DFT results

formula  space group  case  theory  net spin moment [Bohr magnetons per atom]
TiCrCl6  R3  2D sheet, 2-layer stack  LDA  0.5
B2 FeRh  -  (110)-oriented surface, 12.6 Å slab  PBE  2.1